* wurtzite aluminum nitride, Ti<sub>Al</sub>-Be<sub>Al</sub> pair, charge -1, spin 1/2, about Cs symmetry, nucleus: Al with 4 N at 1.85 to 1.92 Å, 3.07 Å from the atom with the most spin, mean of 2 alike: DFT-HSE06 quadrupole coupling constant C<sub>Q</sub>(²⁷Al) 3.78 MHz, asymmetry parameter of the electric-field-gradient (EFG) tensor 0.38, atomic spin population (Voronoi partitioning) 0.003 electrons, site-projected net spin of p character (PAW sphere) 0.001 electrons